First-principles data

According to r²SCAN, RbMgAs in P-6m2, hexagonal has an energy above competing phases of 153 meV/atom.
At the r2SCAN+rVV10 level, HgO in I4_1/acd, tetragonal shows an energy above competing phases of 126 meV/atom.
According to GGA-PBE, Cs3CuF6 in Fm-3m, cubic has an energy above competing phases of 2 meV/atom.
According to r²SCAN, K3NCl6 in C2/m, monoclinic has an energy above competing phases of 9 meV/atom.
According to r²SCAN, Fe2VSi in Fm-3m has an energy above competing phases of -32 meV/atom, a cohesive energy of 5.03 eV/atom and a states at Fermi level of 0.36 per eV per atom.
At the r2SCAN+rVV10 level, SrCaNCl in R-3m, rhombohedral shows an energy above competing phases of 18 meV/atom.
According to GGA-PBE, Sb2O3 in P4_2/m, tetragonal has an energy above competing phases of 134 meV/atom.
At the r2SCAN+rVV10 level, BiRhSe2S in Pnma, orthorhombic shows an energy above competing phases of 25 meV/atom.
At the r²SCAN level, NaFeSiF7 in Imma, orthorhombic shows an energy above competing phases of 21 meV/atom.
At the r2SCAN+rVV10 level, Pd3S4Cl2 in C2/m, monoclinic shows an energy above competing phases of 22 meV/atom.
According to r²SCAN, ZnNi3Fe2O8 in Cm, monoclinic has an energy above competing phases of 29 meV/atom and a states at Fermi level of 0.17 per eV per atom.
At the r²SCAN level, Sc(CN2)F in Pmmm shows an energy above competing phases of 20 meV/atom.
At the r²SCAN level, Cu2AlBS4 in I-4, tetragonal shows an energy above competing phases of 12 meV/atom.
According to r2SCAN+U, Cs3Co3FeO8 in P-4 has an energy above competing phases of 44 meV/atom.
At the GGA-PBE level, Na3BiO4 in C2/c, monoclinic shows an energy above competing phases of 9 meV/atom and a cohesive energy of 3.64 eV/atom.
At the r2SCAN+rVV10 level, TlCdICl2 in C2/c shows an energy above competing phases of 47 meV/atom.
At the r²SCAN level, Pa2Mo2O11 in Cmm2, orthorhombic shows an energy above competing phases of 31 meV/atom.
According to r2SCAN+rVV10, Ag2CdSe2 in P-3m1 has an energy above competing phases of 58 meV/atom and a states at Fermi level of 0.01 per eV per atom.
According to HSEsol, Cu2PdCl4 in C2/m, monoclinic has an energy above competing phases of 16 meV/atom.
According to GGA-PBE, Cs5Au2Bi in C2/m, monoclinic has an energy above competing phases of 18 meV/atom.
According to r²SCAN, CaMn2N2 in Immm, orthorhombic has an energy above competing phases of -11 meV/atom.
At the GGA-PBE level, LaCuOSe in P4/nmm, tetragonal shows an energy above competing phases of -23 meV/atom.
At the r2SCAN+rVV10 level, K6LaSb3 in C2/m, monoclinic shows an energy above competing phases of 38 meV/atom.
According to r²SCAN, CdClF in Imma, orthorhombic has an energy above competing phases of 46 meV/atom.
According to r²SCAN, CsTl4BrCl4 in P-3m1, trigonal has an energy above competing phases of 27 meV/atom.
According to r2SCAN+rVV10, IrOF4 in C222_1, orthorhombic has an energy above competing phases of 27 meV/atom.
At the r²SCAN level, Lu2HfO5 in P-1, triclinic shows an energy above competing phases of 15 meV/atom.
According to r²SCAN, Lu2HfO4S in Cmc2_1, orthorhombic has an energy above competing phases of 34 meV/atom.
According to r2SCAN+rVV10, ordered CsSr0.5Ca0.5Br3 in I4/m, tetragonal has an energy above competing phases of 12 meV/atom.
According to r2SCAN+D4, AsN3S20Cl4 in P1 has an energy above competing phases of 136 meV/atom.
At the r²SCAN level, Na2Pd3Pb4 in R-3m, rhombohedral shows an energy above competing phases of 19 meV/atom, a cohesive energy of 3.12 eV/atom and a states at Fermi level of 0.44 per eV per atom.
According to r2SCAN+U, Ba4MnO5 in P-1, triclinic has an energy above competing phases of 46 meV/atom.